First-principles data

With r2SCAN, we obtain for Nb3Mo3PbGe (R3) (+2% uniaxial strain along [0001]) a mean transverse strain of -0.614 %.
Calculations on TiRh (P4/mmm) (-3% uniaxial strain along [001]) with r2SCAN yield a mean transverse strain of 1.346 %.
With r2SCAN+D3(BJ), we obtain for HfNbPtS6 (P3m1) (-1% uniaxial strain along [11-20]) a mean transverse strain of 0.252 %.
Calculations on V5Ge3 (P6_3/mcm) (+1% uniaxial strain along [1-100]) with r2SCAN (remark: doubtful) yield a mean transverse strain of -0.232 %.
Calculations on Ti2W7 (P-3m1) (+1.2% uniaxial strain along [1-100]) with r2SCAN yield a mean transverse strain of -0.430 %.
Calculations on Gd2MoO2 (I4/mmm) (-1% uniaxial strain along [001]) with PBEsol yield a mean transverse strain of 0.285 %.
Calculations on RhPdO2 (R-3m) (-1.6% uniaxial strain along [0001]) with r2SCAN yield a mean transverse strain of 0.717 %.
Calculations on Zr6In2N (P4/mmm) (-0.5% uniaxial strain along [110]) with r2SCAN yield a mean transverse strain of 0.187 %.
Calculations on Ba2Pt3CuSn4 (P-4m2) (+1.5% uniaxial strain along [001]) with r2SCAN yield a mean transverse strain of -0.511 %.
Calculations on GaAl4N2P3 (I-4m2) (-0.5% uniaxial strain along [001]) with HSE06 yield a mean transverse strain of 0.162 %.
Calculations on Sn3PtS7Te (R3m) (+1% uniaxial strain along [0001]) with HSE06 yield a mean transverse strain of -0.255 %.
With r2SCAN, we obtain for LuAu2 (P6/mmm) (+2.4% uniaxial strain along [0001]) a mean transverse strain of -0.350 %.
With r2SCAN, we obtain for Ni5LiP (P4/mmm) (+3% uniaxial strain along [110]) a mean transverse strain of -0.967 %.
With r2SCAN, we obtain for CoPtPd2Si5 (P3m1) (+1.5% uniaxial strain along [0001]) a mean transverse strain of -0.568 %.
Calculations on Ru8Si (I4/mmm) (+1.2% uniaxial strain along [110]) with r2SCAN yield a mean transverse strain of -0.386 %.
Calculations on Hf4ZnGaN2 (P-6m2) (+3% uniaxial strain along [11-20]) with r2SCAN yield a mean transverse strain of -0.758 %.
With r2SCAN, we obtain for CoSn2 (I4/mcm) (-1.5% uniaxial strain along [001]) a mean transverse strain of 0.338 %.
With r2SCAN, we obtain for ZrRuSi (P-62m) (+3% uniaxial strain along [11-20]) a mean transverse strain of -0.831 %.
With PBEsol, we obtain for MnPd (P4/mmm) (+1.5% uniaxial strain along [001]) a mean transverse strain of -0.619 %.
Calculations on V8Au (I4/mmm) (+2% uniaxial strain along [001]) with r2SCAN yield a mean transverse strain of -0.656 %.
Calculations on α-B (R-3m) (-1.6% uniaxial strain along [11-20]) with HSE06 yield a mean transverse strain of 0.209 %.
Calculations on Co7Ag (P-6m2) (+2.4% uniaxial strain along [11-20]) with PBEsol yield a mean transverse strain of -0.735 %.
With r2SCAN+D3(BJ), we obtain for NbMo2Se4Te2 (P-6m2) (-0.8% uniaxial strain along [11-20]) a mean transverse strain of 0.239 %.
With HSE06, we obtain for ilmenite NiTiO3 (+2% uniaxial strain along [0001]) a mean transverse strain of -0.446 %.